We ran TM on a neutral aluminum vacancy (V_Al) (14-fold site) in tetragonal Ru-Co-Al compound Ru5CoAl6 in P4/mmm, tetragonal (24-atom supercell) and found that its density of states within about 0.4 eV of the Fermi energy is 0.939 states/eV per atom.

When monoclinic Hf6ZrNbN8 (hafnium zirconium niobium nitride) in Cm, monoclinic is calculated with r2SCAN, the density of states within about 0.4 eV of the Fermi energy is 0.313 states/eV per atom.

We ran r2SCAN on rhombohedral SnGe3Si10 in R3m, rhombohedral and found that its density of states within about 0.4 eV of the Fermi energy is 0.073 states/eV per atom.

We ran LDA (VWN) on tetragonal Y-Ag-In compound YAgIn5 in P4/mmm, tetragonal and found that its density of states within about 0.4 eV of the Fermi energy is 0.438 states/eV per atom.

We ran PBEsol on orthorhombic Ir-Rh compound Ir5Rh3 in Cmmm, orthorhombic and found that its density of states within about 0.4 eV of the Fermi energy is 1.070 states/eV per atom.

We ran OFR2 on monoclinic Mg-Y-Lu-Co compound Mg3YLu3Co2 in Pm, monoclinic and found that its density of states within about 0.4 eV of the Fermi energy is 0.856 states/eV per atom.

When a neutral palladium antisite on the barium site (Pd_Ba) in tetragonal Ba-Pd-Bi compound BaPd4Bi2 in P4_2/mnm, tetragonal (28-atom supercell) is calculated with PBEsol, the density of states within about 0.4 eV of the Fermi energy is 0.576 states/eV per atom.

When Sb substituting for Sn (site 2 of 3) in La2PdCu3Sn4 in C222 (1 in 12) is calculated with r2SCAN, the density of states within about 0.4 eV of the Fermi energy is 0.410 states/eV per atom.

We ran HSE06 on a neutral zinc antisite on the silver site (Zn_Ag) (site 2 of 3) in tetragonal Sr-Ag-Zn-In compound Sr2Ag4Zn3In in P-4m2, tetragonal (30-atom supercell) and found that its density of states within about 0.4 eV of the Fermi energy is 0.410 states/eV per atom.

We ran r2SCAN on an iodine substitutional on sulfur (I_S) (site 1 of 3) in monoclinic TaMoS3Se in Cm, monoclinic (1 out of 18) and found that its density of states within about 0.4 eV of the Fermi energy is 0.420 states/eV per atom.

When a phosphorus substitutional on carbon (P_C) in hexagonal Zr2TiC (zirconium titanium carbide) in P-6m2, hexagonal (1 out of 8) is calculated with LDA (remark: doubtful: the average over energy may be far from the value at the Fermi level itself, and can even change the other way), the density of states within about 0.4 eV of the Fermi energy is 0.914 states/eV per atom.

We ran r2SCAN on a neutral Pt-on-Mg antisite (next to 7 Pt and 1 Rh) in Mg3RhPt2 in P-3m1 (48-atom cell) and found that its density of states within about 0.4 eV of the Fermi energy is 0.280 states/eV per atom.

When a boron substitutional on carbon (B_C) in monoclinic Y6C2PS3 in C2/m, monoclinic (1 out of 6) is calculated with r²SCAN+rVV10, the density of states within about 0.4 eV of the Fermi energy is 0.153 states/eV per atom.

We ran HSE06 on a neutral Sn-on-Zn antisite in BaCaZn2Sn2 in P-3m1 (24-atom cell) and found that its density of states within about 0.4 eV of the Fermi energy is 0.156 states/eV per atom.

We ran r²SCAN-L on a neutral Mg vacancy in SrMgAl3 in I-4m2 (45-atom cell) and found that its density of states within about 0.4 eV of the Fermi energy is 0.316 states/eV per atom.

We ran r²SCAN+rVV10 on Fe substituting for V in CsV2S2O in P4/mmm (1 in 8) and found that its density of states within about 0.4 eV of the Fermi energy is 0.300 states/eV per atom, its spin polarisation of the electronic states near the Fermi level is -28.42 %, its M_tot per cell is 1.007 μB and its largest atomic spin magnetic moment is 3.293 μB.

When a neutral platinum antisite on the germanium site (Pt_Ge) (7-fold site) in trigonal PdNi5PtGe4 (palladium nickel platinum germanide) in P3m1, trigonal (33-atom supercell) is calculated with HISS, the density of states within about 0.4 eV of the Fermi energy is 0.378 states/eV per atom.

We ran PBEsol on a neutral aluminum vacancy (V_Al) (5-fold site) in tetragonal La-Al compound LaAl4 in I4/mmm, tetragonal (25-atom supercell) and found that its density of states within about 0.4 eV of the Fermi energy is 0.467 states/eV per atom.

We ran r2SCAN on a neutral interstitial carbon atom (C_i) in hexagonal Y-Pd-Al compound YPd3Al2 in P6_3/mmc, hexagonal (36-atom supercell) and found that its density of states within about 0.4 eV of the Fermi energy is 0.406 states/eV per atom.

When a neutral indium vacancy (V_In) in tetragonal Hf-Zr-In compound HfZr6In in P4/mmm, tetragonal (32-atom supercell) is calculated with r²SCAN+SOC, the density of states within about 0.4 eV of the Fermi energy is 1.184 states/eV per atom.

When a copper substitutional on gold (Cu_Au) in rhombohedral U-Au-Sn compound UAu2Sn in R-3m, rhombohedral (1 out of 16) is calculated with LDA, the density of states within about 0.4 eV of the Fermi energy is 1.867 states/eV per atom, the M_tot per cell is 0.079 μB and the largest atomic spin magnetic moment is 1.919 μB.

When tetragonal Y4InSe3 (yttrium indium selenide) in I4/mmm, tetragonal is calculated with BEEF-vdW, the density of states within about 0.4 eV of the Fermi energy is 0.315 states/eV per atom.

We ran PBEsol on a neutral H interstitial in Ca3Ga5 in P21/m (32-atom cell) and found that its density of states within about 0.4 eV of the Fermi energy is 0.337 states/eV per atom.

When a neutral Au vacancy in Ti3Ru2Au in P4/mmm (24-atom cell) is calculated with r2SCAN, the density of states within about 0.4 eV of the Fermi energy is 0.700 states/eV per atom.